Relaxed structures from a DFT study of interstitial O near the interface of SiO2 on Si(111)

They can include metastable forms and reference structures, such as a clean host or a free molecule. Learned potentials proposed many of the starting structures, and made any amorphous part.

A periodic cell (H12O171Si364), relaxed in HSE06:
547
Lattice="11.5491 13.3358 0 -11.5491 13.3358 0 -0.2515 0.7446 30.4363" pbc="T T T"
Si -2.009 3.618 0.554
Si -2.005 16.953 0.562
Si -0.109 0.28 0.703
Si 0.021 6.9 0.74
Si 3.749 6.933 0.745
Si -5.947 10.336 0.696
Si -1.962 10.262 0.682
Si 1.849 10.278 0.742
Si 5.596 10.332 0.705
Si -3.94 13.541 0.665
Si 7.604 13.544 0.654
Si -0.104 13.619 0.708
Si 0.023 20.238 0.729
Si 3.749 20.268 0.731
Si -1.968 23.596 0.68
Si 1.848 23.615 0.734
Si 1.953 3.452 0.755
Si -7.773 13.727 0.8
Si 3.776 13.73 0.804
Si 1.949 16.791 0.768
Si -5.876 16.934 0.838
Si 5.672 16.935 0.84
Si -3.936 6.853 0.853
Si -3.933 20.191 0.856
Si -0.093 2.506 1.445
Si -3.959 9.17 1.353
Si 7.587 9.17 1.359
Si -3.9 15.801 1.406
Si 7.648 15.801 1.405
Si 1.892 5.72 1.49
Si -1.943 5.801 1.484
Si -0.059 9.137 1.5
Si -7.798 9.152 1.521
Si 3.749 9.151 1.537
Si -9.7 12.521 1.451
Si -5.876 12.524 1.514
Si -2.005 12.475 1.483
Si 1.851 12.521 1.456
Si 5.673 12.525 1.513
Si 9.538 12.475 1.476
Si -0.092 15.842 1.458
Si -1.938 19.139 1.483
Si 1.892 19.061 1.488
Si -0.06 22.474 1.493
Si -5.889 19.155 1.585
Si 5.657 19.156 1.585
Si -7.73 15.838 1.766
Si 3.819 15.841 1.772
Si -0.08 2.494 3.822
Si -1.966 5.8 3.839
Si -0.073 9.141 3.848
Si -3.933 9.159 3.754
Si 7.616 9.16 3.759
Si -9.703 12.498 3.821
Si -2.001 12.481 3.836
Si 1.847 12.499 3.826
Si 9.545 12.482 3.831
Si -3.902 15.808 3.793
Si -0.079 15.829 3.831
Si 7.646 15.808 3.793
Si -1.962 19.138 3.839
Si -0.073 22.477 3.843
Si 1.87 5.775 3.852
Si -7.776 9.151 3.866
Si 3.773 9.151 3.878
Si -5.859 12.497 3.865
Si 5.691 12.498 3.865
Si 1.871 19.114 3.851
Si -5.863 19.16 3.914
Si 5.682 19.159 3.915
Si -7.759 15.823 4.053
Si 3.791 15.825 4.058
Si -3.909 4.698 4.6
Si -0.06 4.696 4.649
Si -2.015 8.04 4.595
Si 1.85 8.015 4.617
Si -5.836 8.06 4.632
Si 5.715 8.06 4.636
Si -7.787 11.382 4.635
Si -3.927 11.363 4.605
Si -0.072 11.373 4.614
Si 3.763 11.384 4.641
Si 7.622 11.365 4.607
Si -1.993 14.705 4.618
Si 9.556 14.705 4.615
Si -3.905 18.036 4.598
Si -2.013 21.377 4.596
Si 1.851 21.353 4.614
Si -0.074 24.709 4.61
Si 3.781 4.723 4.724
Si -9.725 14.699 4.664
Si -5.804 14.702 4.675
Si 1.826 14.7 4.67
Si 5.746 14.703 4.68
Si -0.057 18.033 4.651
Si 3.778 18.06 4.731
Si -3.909 4.707 6.959
Si -0.063 4.703 6.996
Si 3.787 4.718 7.046
Si -2.005 8.04 6.966
Si 1.855 8.028 6.968
Si -5.836 8.055 6.987
Si 5.717 8.056 6.989
Si -7.779 11.377 6.993
Si -3.918 11.362 6.967
Si -0.076 11.373 6.97
Si 3.771 11.379 6.999
Si 7.631 11.364 6.969
Si -9.717 14.696 7.018
Si -5.819 14.698 7.016
Si -1.995 14.706 6.977
Si 1.834 14.697 7.024
Si 5.73 14.698 7.022
Si 9.554 14.705 6.976
Si -3.905 18.046 6.955
Si -0.06 18.04 6.998
Si -2.003 21.378 6.968
Si 1.855 21.364 6.967
Si -0.077 24.708 6.968
Si 3.782 18.052 7.055
Si 1.84 23.586 7.75
Si -0.092 0.245 7.791
Si -1.995 3.594 7.754
Si 1.857 3.593 7.778
Si -3.921 6.928 7.769
Si -0.071 6.934 7.757
Si 3.788 6.946 7.773
Si -5.845 10.273 7.772
Si -1.994 10.26 7.765
Si 1.84 10.25 7.75
Si 5.706 10.275 7.775
Si -7.768 13.6 7.783
Si -3.904 13.576 7.773
Si -0.091 13.583 7.79
Si 3.782 13.601 7.791
Si 7.646 13.577 7.778
Si -5.816 16.933 7.755
Si -1.992 16.933 7.75
Si 1.853 16.926 7.794
Si 5.728 16.933 7.766
Si -3.918 20.265 7.772
Si -0.07 20.27 7.759
Si 3.785 20.282 7.779
Si -1.994 23.598 7.769
Si -1.993 3.6 10.102
Si 1.868 3.601 10.117
Si -3.922 6.932 10.134
Si -0.057 6.936 10.115
Si 3.791 6.936 10.115
Si 1.833 10.243 10.103
Si -5.842 10.271 10.128
Si -1.991 10.265 10.13
Si 5.708 10.273 10.131
Si -7.768 13.601 10.147
Si -3.913 13.578 10.122
Si -0.096 13.583 10.145
Si 7.635 13.579 10.128
Si 11.452 13.58 10.148
Si -5.804 16.933 10.095
Si -1.991 16.94 10.097
Si 1.858 16.93 10.139
Si 5.736 16.932 10.108
Si -3.919 20.27 10.137
Si -0.057 20.272 10.117
Si 3.786 20.27 10.123
Si -1.993 23.604 10.136
Si 1.833 23.579 10.102
Si 3.781 13.602 10.156
Si -0.067 2.491 10.861
Si -1.98 5.828 10.88
Si 1.875 5.822 10.9
Si -0.084 9.142 10.943
Si -7.778 9.159 10.879
Si -3.913 9.163 10.914
Si 3.771 9.158 10.873
Si -9.706 12.459 10.88
Si -5.838 12.486 10.93
Si 1.84 12.459 10.882
Si 5.712 12.487 10.938
Si -3.891 15.803 10.881
Si -0.084 15.822 10.882
Si 7.65 15.801 10.892
Si -7.732 15.854 10.871
Si 3.809 15.851 10.895
Si -5.848 19.14 10.904
Si 5.699 19.143 10.911
Si -1.978 19.165 10.885
Si 1.869 19.154 10.913
Si -3.913 22.5 10.921
Si -0.084 22.478 10.943
Si -2.017 12.476 10.96
Si 9.527 12.477 10.976
Si -0.043 2.504 13.193
Si -1.962 5.835 13.225
Si 3.762 9.153 13.21
Si -9.715 12.442 13.223
Si 1.827 12.443 13.224
Si -3.873 15.799 13.227
Si -0.078 15.826 13.221
Si 7.67 15.799 13.24
Si -7.71 15.883 13.212
Si 3.831 15.875 13.242
Si -1.962 19.17 13.232
Si 3.764 22.492 13.217
Si 1.893 5.823 13.258
Si -0.098 9.133 13.319
Si -3.91 9.167 13.274
Si -5.84 12.488 13.293
Si -2.044 12.486 13.332
Si 5.703 12.482 13.303
Si -5.856 19.126 13.261
Si 5.692 19.133 13.27
Si 1.882 19.152 13.273
Si -3.912 22.506 13.283
Si -0.099 22.467 13.319
Si 9.502 12.491 13.354
Si -9.633 14.71 13.809
Si 1.889 14.709 13.825
Si -3.878 4.699 13.931
Si -5.852 8.045 13.945
Si 5.692 8.037 13.938
Si -3.878 18.032 13.93
Si -0.036 4.716 13.998
Si 1.871 8.038 14.045
Si -7.777 11.362 14.021
Si 3.763 11.356 14.016
Si -5.816 14.742 14.009
Si 5.728 14.728 14.04
Si -0.048 18.041 14.023
Si 1.869 21.372 14.047
Si -2.035 8.014 14.125
Si -0.119 11.371 14.066
Si -1.966 14.723 14.112
Si 9.62 14.755 14.072
Si -2.036 21.351 14.13
Si -0.117 24.706 14.064
Si -3.958 11.355 14.178
Si 7.576 11.352 14.207
Si -7.772 18.061 14.178
Si 3.776 18.064 14.184
Si -9.495 14.692 16.085
Si 1.884 14.686 16.103
Si 5.649 7.974 16.25
Si -3.846 17.999 16.244
Si 7.704 17.986 16.243
Si 0.036 4.762 16.34
Si -5.857 8.037 16.261
Si 1.886 8.05 16.398
Si -7.813 11.346 16.366
Si 3.718 11.336 16.357
Si -0.191 11.36 16.424
Si -5.787 14.755 16.35
Si 5.626 14.755 16.384
Si 9.89 14.883 16.431
Si -0.014 18.057 16.371
Si 1.875 21.382 16.399
Si -0.196 24.713 16.417
Si -2.076 7.943 16.519
Si -1.938 14.75 16.505
Si -2.081 21.295 16.525
Si 7.436 11.219 16.626
Si -4.01 11.332 16.595
Si -7.773 18.05 16.627
Si 3.775 18.076 16.629
Si -11.321 13.629 16.994
Si -7.673 13.583 17.026
Si 3.724 13.578 17.014
Si 1.832 3.44 17.134
Si -4.1 6.781 17.15
Si 1.755 10.282 17.088
Si 0.055 13.621 17.063
O 8.752 13.964 17.14
Si 1.75 23.622 17.082
Si -1.865 3.762 17.21
Si -0.025 6.956 17.161
Si -3.914 13.641 17.161
Si 1.818 16.786 17.15
Si -5.731 16.98 17.155
Si -1.924 17.022 17.234
Si 5.804 16.982 17.161
Si -4.106 20.125 17.157
Si -0.044 20.275 17.168
Si 3.825 7.013 17.313
Si 5.484 10.063 17.257
Si -5.996 10.152 17.267
Si -2.075 10.162 17.3
Si 3.847 20.397 17.305
Si -2.095 23.51 17.324
Si 7.25 13.435 17.368
H -7.762 13.644 18.503
H 3.674 13.61 18.492
O -10.928 13.747 18.598
O 0.551 13.792 18.636
O 1.513 2.976 18.701
O -4.631 6.462 18.703
O 1.659 10.32 18.721
O 1.533 16.323 18.725
O -4.644 19.801 18.707
O 1.646 23.647 18.713
O -4.109 13.856 18.783
O -5.395 17.212 18.762
O 6.151 17.21 18.765
O -1.786 3.965 18.852
O 4.107 7.405 18.917
O 5.204 9.803 18.881
O -6.301 9.854 18.881
O -2.028 9.959 18.947
O -1.813 17.261 18.871
O 4.131 20.793 18.907
O 6.997 13.631 18.974
O -2.035 23.261 18.964
Si 0.156 6.854 19.495
Si -10.36 14.947 19.518
Si 1.206 14.962 19.545
Si 0.176 20.176 19.498
Si 6.573 18.507 19.649
Si -4.982 18.507 19.654
H 1.194 5.873 19.888
Si -7.012 8.74 19.851
Si 4.508 8.691 19.86
H 1.223 19.196 19.867
O -1.309 6.319 20.03
O -1.281 19.62 20.041
O 0.575 8.32 20.097
Si 1.605 9.578 20.144
O -3.576 11.684 20.11
O 0.613 21.636 20.111
Si 1.616 22.919 20.143
Si -2.011 4.855 20.196
O 7.993 11.612 20.201
Si 7.902 13.211 20.234
Si -3.523 13.29 20.159
O 9.385 13.852 20.238
Si -2.016 18.171 20.207
O -9.027 14.44 20.27
O 2.551 14.43 20.265
Si -2.655 10.386 20.373
O -2.013 13.802 20.354
Si -2.651 23.638 20.411
O -3.604 4.905 20.456
O 3.117 9.17 20.524
O -3.608 18.257 20.461
O 3.144 22.553 20.516
O 0.054 1.864 20.63
O 0.138 15.231 20.72
O -6.232 18.688 20.682
O 5.322 18.708 20.668
O -6.021 8.499 21.132
O 5.498 8.469 21.144
O -3.568 9.246 21.053
O -3.591 22.507 21.068
O 1.118 10.672 21.216
O 1.116 24.022 21.202
Si 10.518 14.227 21.328
O -1.493 10.715 21.42
O -4.367 13.828 21.387
Si -0.91 14.234 21.441
O -1.367 4.199 21.505
O -1.399 17.503 21.521
O -1.476 23.899 21.463
O 7.218 13.705 21.578
O -6.801 14.731 21.555
O 4.773 14.682 21.573
Si -8.398 14.807 21.699
Si 3.174 14.779 21.705
O -0.318 26.211 21.845
Si -0.124 11.29 22.02
O -0.171 12.9 21.958
Si -0.146 24.613 21.998
Si 6.68 9.127 22.061
Si -4.838 9.155 22.051
O -8.852 16.304 22.125
O 2.731 16.275 22.148
Si -6.372 18.824 22.29
Si 5.195 18.833 22.277
Si -5.531 14.215 22.391
Si 5.994 14.16 22.48
O 9.921 15.126 22.545
O 1.386 6.899 22.589
O -5.242 10.613 22.621
O 6.282 10.595 22.621
O -1.527 15.128 22.648
O 1.389 20.109 22.58
O -4.911 6.083 22.677
O -4.928 19.408 22.693
Si -1.148 3.322 22.829
O 3.921 6.411 22.763
O -8.927 13.781 22.842
O 2.631 13.755 22.844
O 3.942 19.755 22.763
Si -1.108 16.69 22.869
H 0.602 20.512 22.945
H 0.622 7.33 22.971
O -6.447 17.425 23.095
O 5.136 17.419 23.055
O 0.385 3.303 23.242
O 0.433 16.768 23.248
O -5.969 12.969 23.285
O -4.438 8.39 23.441
O 5.494 12.927 23.361
O -4.961 15.333 23.389
Si 1.949 3.371 23.509
O 0.002 10.814 23.544
O 6.54 15.289 23.475
Si 1.995 16.705 23.532
O -4.48 21.718 23.466
O 0.037 24.228 23.541
Si 2.524 6.349 23.602
Si 2.552 19.652 23.612
Si 6.005 11.517 23.915
Si -5.51 11.564 23.892
O 2.339 4.817 24.033
Si -4.519 6.88 24.008
Si -4.543 20.206 24.026
O -1.882 3.996 24.086
O -1.852 17.36 24.12
O 2.463 18.121 24.085
Si -5.562 16.598 24.16
Si 5.968 16.609 24.172
Si -9.287 14.049 24.406
Si 2.263 14.013 24.407
O -3.125 6.31 24.627
O -3.141 19.653 24.643
O -10.805 13.61 24.676
O 0.746 13.572 24.68
O -9.191 15.638 24.651
O 2.339 15.602 24.66
O 4.801 10.98 24.84
O -6.731 11.059 24.81
O -4.324 17.38 24.808
O 7.214 17.383 24.814
O 7.304 11.726 24.874
O -4.22 11.754 24.866
H -1.7 13.104 24.905
H 9.851 13.111 24.887
O 2.367 7.13 25.022
Si 0.701 10.559 24.964
O 2.279 10.853 24.963
O 2.353 20.475 25.002
Si 0.721 23.93 24.958
O 2.301 24.216 24.968
Si -2.908 4.743 25.052
Si -2.907 18.089 25.068
O -5.766 19.933 25.072
O 5.806 19.95 25.057
O 0.567 8.996 25.296
O 3.299 13.212 25.35
O -8.246 13.254 25.348
O 0.577 22.365 25.276
O -6.519 16.178 25.388
O 4.978 16.255 25.392
Si 3.529 11.63 25.599
Si -8.004 11.673 25.59
Si -0.442 13.048 25.645
Si -0.443 26.404 25.634
O -0.014 11.525 26.042
O 0 24.888 26.04
Si 1.461 7.92 26.1
Si 1.456 21.275 26.08
Si -4.017 11.972 26.461
Si 7.516 11.974 26.463
O -2.442 4.632 26.597
O -2.455 17.973 26.616
Si 5.736 19.623 26.645
Si -5.825 19.596 26.658
O 7.497 13.542 26.842
O -2.618 11.296 26.915
O 8.921 11.305 26.913
O -4.041 13.536 26.855
Si -6.458 16.582 26.95
O 0.327 20.478 26.949
O 0.336 7.121 26.973
O -0.563 13.945 26.969
O 10.966 13.963 26.958
Si 5.085 16.625 26.958
O -5.751 18.037 27.054
O 5.811 18.07 27.068
O -4.518 7.067 27.164
O 2.461 8.576 27.193
O 3.739 11.437 27.194
O -7.787 11.469 27.183
O -4.521 20.364 27.175
O 2.455 21.922 27.18
O 4.356 6.789 27.296
O -5.19 11.245 27.267
O 6.345 11.264 27.287
O 4.359 20.152 27.263
O -7.913 16.652 27.616
O 3.64 16.69 27.648
O -5.631 15.46 27.748
O 5.918 15.481 27.72
O -0.613 3.145 27.81
O -0.923 9.368 27.8
O -3.064 15.74 27.811
O 8.486 15.741 27.8
O -0.615 16.474 27.797
O -0.93 22.713 27.793
Si -2.126 3.701 27.887
O -9.979 15.109 27.937
O 1.58 15.122 27.933
Si -2.125 17.034 27.894
Si 3.75 8.078 28.033
O -6.685 9.24 28.035
O 4.878 9.223 28.03
Si -6.541 10.842 28.009
Si 4.998 10.829 28.017
Si -4.246 14.681 27.974
Si 7.295 14.692 27.958
Si 3.744 21.424 28.02
Si -0.027 1.655 28.053
O -2.088 7.051 28.095
Si -0.649 7.783 28.082
Si -2.235 10.275 28.105
Si -0.016 14.99 28.053
O -2.086 20.39 28.091
Si -0.651 21.128 28.072
Si -2.249 23.61 28.095
Si -3.579 7.636 28.308
O -3.474 9.245 28.287
Si -3.582 20.965 28.302
O -3.486 22.574 28.255
Si -8.86 15.968 28.716
Si 2.689 15.981 28.727
O -2.329 4.42 29.33
O -2.315 17.752 29.338
O -0.453 1.077 29.498
O -0.002 7.613 29.544
O 3.371 7.694 29.542
O -2.059 11.104 29.475
O 5.05 11.337 29.537
O -6.476 11.357 29.528
O -4.226 14.07 29.464
O 7.305 14.085 29.452
O -0.44 14.423 29.503
O 0.001 20.955 29.532
O 3.37 21.019 29.526
O -2.082 24.43 29.472
O 1.988 3.81 29.6
O -8.041 14.909 29.638
O 3.508 14.918 29.644
O 1.974 17.147 29.613
O -4.268 7.217 29.689
H 1.617 10.984 29.687
O -4.261 20.561 29.691
H 1.612 24.324 29.679
H -6.287 17.693 29.795
H 5.258 17.693 29.797
